DFT results

formula & case & theory & remark & result \\
\hline
indium zinc oxide (amorphous, 1 In per 3 Zn) & O atom (bonded to 1 In and 3 Zn; 3.88 Å from the defect) at an O vacancy holding one H (charge +1; as H on metal; the missing O was bonded to 1 In and 3 Zn; nearest metals Zn at 1.7 Å, Zn at 2.2 Å, In at 2.2 Å, Zn at 2.5 Å and Zn at 3.2 Å) & LAK on r2SCAN geometries & such values missed their lab check; a learned potential made the glass & quadrupole coupling C_Q of ¹⁷O -2.01 MHz \\
indium gallium oxide (amorphous, 3 In per 1 Ga) & O atom (bonded to 1 In and 2 Ga; 3.41 Å from the defect) at two interstitial H from a split H2 (charge 0; as one H on metal and a hydroxyl; the metals nearest to either H are In at 1.9 Å, In at 2.4 Å, Ga at 2.4 Å, In at 2.5 Å and In at 2.9 Å) & HSE06 on r2SCAN geometries & such values missed their lab check; a learned potential made the glass & quadrupole coupling C_Q of ¹⁷O 5.06 MHz \\
amorphous phase of In-Ga-Zn-O with 1:4:1 cation stoichiometry & O atom (bonded to 1 In and 2 Ga; 2.78 Å from the defect) at an O vacancy holding two H (charge +2; as one H on metal and a hydroxyl; the missing O was bonded to 1 In, 1 Ga and 2 Zn; nearest metals Zn at 1.9 Å, Zn at 2.0 Å, Ga at 2.2 Å, In at 2.4 Å and Ga at 3.5 Å) & LAK on r2SCAN geometries & such values missed their lab check; a learned potential made the glass; the structure isn't a minimum in HSE06 & quadrupole coupling C_Q of ¹⁷O 5.36 MHz \\
amorphous phase of In-Ga-Zn-O with 1:1:4 cation stoichiometry & O atom (bonded to 1 In, 2 Ga and 1 Zn; 2.53 Å from the defect) at interstitial H (charge -1; as H on metal; nearest metals Zn at 1.8 Å, Ga at 1.8 Å, Zn at 2.2 Å, Zn at 2.5 Å and Zn at 2.7 Å) & LAK on r2SCAN geometries & such values missed their lab check; a learned potential made the glass; usually not the lowest form at this charge & quadrupole coupling C_Q of ¹⁷O -2.73 MHz \\
amorphous phase of In-Ga-Zn-O with 1:2:1 cation stoichiometry & O atom (bonded to 2 In and 2 Zn; 3.38 Å from the defect) at an O vacancy with one H 3.9 Å away (charge -1; as H on metal; the missing O was bonded to 1 In, 2 Ga and 1 Zn; the metals nearest to the vacant site are Ga at 1.8 Å, In at 2.0 Å, In at 2.2 Å, Zn at 2.5 Å and In at 3.2 Å) & HSE06 on r2SCAN geometries & such values missed their lab check; a learned potential made the glass; the structure isn't a minimum in HSE06; metals trap two of the electrons, and in HSE06 such forms are almost never as stable as charge +1; the sign means little, as η is near 1 & quadrupole coupling C_Q of ¹⁷O -1.96 MHz \\
indium gallium oxide (amorphous, 2 In per 1 Ga) & O atom (bonded to 3 In and 1 Ga; 2.36 Å from the defect) at an O vacancy holding two H (charge +2; as one H on metal and a hydroxyl; the missing O was bonded to 2 In and 1 Ga; nearest metals Ga at 1.9 Å, In at 2.2 Å, In at 2.2 Å, In at 3.4 Å and In at 3.7 Å) & HSE06 on r2SCAN geometries & such values missed their lab check; a learned potential made the glass & quadrupole coupling C_Q of ¹⁷O 2.27 MHz \\
amorphous Ga-Zn oxide (Ga:Zn = 1:2) & O atom (bonded to 4 Zn; 3.41 Å from the defect) at an O vacancy (charge +2; the missing O was bonded to 1 Ga and 2 Zn; nearest metals Zn at 1.7 Å, Ga at 2.6 Å, Zn at 3.1 Å, Zn at 3.2 Å and Ga at 3.3 Å) & HSE06 on r2SCAN geometries & such values missed their lab check; a learned potential made the glass & quadrupole coupling C_Q of ¹⁷O -2.41 MHz \\
gallium zinc oxide (amorphous, 2 Ga per 1 Zn) & O atom (bonded to 2 Ga and 2 Zn; 2.91 Å from the defect) (the lower in coupling of 2 such) at an O vacancy holding one H (charge +1; as H on metal; the missing O was bonded to 3 Ga; nearest metals Ga at 1.6 Å, Ga at 2.7 Å, Ga at 3.2 Å, Ga at 3.4 Å and Zn at 3.4 Å) & LAK on r2SCAN geometries & such values missed their lab check; a learned potential made the glass & quadrupole coupling C_Q of ¹⁷O -3.74 MHz \\
indium gallium oxide (amorphous, 1 In per 5 Ga) & O atom (bonded to 1 In and 2 Ga at 1.85 to 2.11 Å), defect-free, quenched sample 5 & LAK on r2SCAN geometries & such values missed their lab check; a learned potential made the glass & quadrupole coupling C_Q of ¹⁷O 4.57 MHz \\
indium zinc oxide (amorphous, 1 In per 1 Zn) & O atom (neighbours Zn at 1.91 Å (which has 4 O), In at 2.12 Å (5 O), In at 2.13 Å (6 O), In at 2.52 Å (4 O); 3.52 Å from the defect) at an O vacancy holding one H (charge -1; as H on metal; the missing O was bonded to 3 In; nearest metals In at 2.1 Å, In at 2.2 Å, In at 2.3 Å, Zn at 3.1 Å and Zn at 3.2 Å) & LAK on r2SCAN geometries & such values missed their lab check; a learned potential made the glass; it may ionize in a larger cell; metals trap two of the electrons, and in HSE06 such forms are almost never as stable as charge +1 & quadrupole coupling C_Q of ¹⁷O -2.62 MHz; field-gradient asymmetry η 0.63 \\
amorphous phase of In-Ga-Zn-O with 4:1:1 cation stoichiometry & O atom (bonded to 4 In; 3.36 Å from the defect) at an O vacancy with one H 2.6 Å away (charge -1; as H on metal; the missing O was bonded to 3 In and 1 Zn; the metals nearest to the vacant site are Ga at 1.7 Å, In at 1.7 Å, In at 2.5 Å, In at 2.9 Å and Zn at 3.2 Å) & LAK on r2SCAN geometries & such values missed their lab check; a learned potential made the glass; metals trap two of the electrons, and in HSE06 such forms are almost never as stable as charge +1 & quadrupole coupling C_Q of ¹⁷O -1.98 MHz \\
amorphous phase of In-Ga-Zn-O with 3:1:1 cation stoichiometry & O atom (bonded to 3 In and 1 Zn; 2.99 Å from the defect) at an O vacancy with one H 2.7 Å away (charge -1; as H on metal; the missing O was bonded to 2 In and 1 Ga; the metals nearest to the vacant site are In at 1.5 Å, Ga at 1.7 Å, In at 2.9 Å, Zn at 3.2 Å and In at 3.3 Å) & HSE06 on r2SCAN geometries & such values missed their lab check; a learned potential made the glass; metals trap two of the electrons, and in HSE06 such forms are almost never as stable as charge +1; includes a lasting rearrangement of the glass & quadrupole coupling C_Q of ¹⁷O -3.70 MHz \\
amorphous In-Ga oxide (In:Ga = 1:1) & O atom (bonded to 1 In and 2 Ga at 1.81 to 2.14 Å), defect-free, quenched sample 5 & LAK on r2SCAN geometries & such values missed their lab check; a learned potential made the glass & quadrupole coupling C_Q of ¹⁷O 4.60 MHz \\
amorphous InGaZnO4 of low density (4.75 g/cm³) & O atom (bonded to 2 In and 1 Ga; 3.85 Å from the defect) at an O vacancy with one H 4.1 Å away (charge +1; as H on metal; the missing O was bonded to 2 Ga and 1 Zn; the metals nearest to the vacant site are Zn at 2.0 Å, Ga at 2.5 Å, Ga at 3.3 Å, In at 3.6 Å and In at 3.7 Å) & r2SCAN & such values missed their lab check; a learned potential made the glass; includes a lasting rearrangement of the glass & quadrupole coupling C_Q of ¹⁷O 4.57 MHz; field-gradient asymmetry η 0.29 \\
indium zinc oxide (amorphous, 5 In per 1 Zn) & O atom (bonded to 1 In and 2 Zn; 3.14 Å from the defect) at an O vacancy with one H 3.4 Å away (charge -1; as H on metal; the missing O was bonded to 3 In and 1 Zn; the metals nearest to the vacant site are In at 1.7 Å, In at 2.0 Å, In at 2.4 Å, In at 2.5 Å and Zn at 3.7 Å) & HSE06 on r2SCAN geometries & such values missed their lab check; a learned potential made the glass; the structure isn't a minimum in HSE06; it may ionize in a larger cell; metals trap two of the electrons, and in HSE06 such forms are almost never as stable as charge +1 & quadrupole coupling C_Q of ¹⁷O 4.10 MHz \\
amorphous phase of In-Ga-Zn-O with 2:1:2 cation stoichiometry & O atom (bonded to 2 In and 1 Ga; 2.62 Å from the defect) at interstitial H (charge -1; as H on metal; nearest metals In at 1.8 Å, In at 2.2 Å, Ga at 2.7 Å, Zn at 2.8 Å and Ga at 2.9 Å) & HSE06 on r2SCAN geometries & such values missed their lab check; a learned potential made the glass; usually not the lowest form at this charge & quadrupole coupling C_Q of ¹⁷O 5.15 MHz \\